Simulation summary

We ran hybrid DFT (HSE06) on mercury incorporated on the germanium sublattice in rutile GeO2 (space group P42/mnm) (charge -1, spin 1/2, about D2h symmetry, nucleus: Ge with 6 O at 1.78 to 1.93 Å, 3.5 Å from the atom with the most spin, mean of 4 alike) and found that its quadrupole coupling eQVzz/h of ⁷³Ge is 44.9 MHz, its field-gradient asymmetry η is 0.23 and its net spin on the atom (in its Voronoi cell) is 0.000 electrons.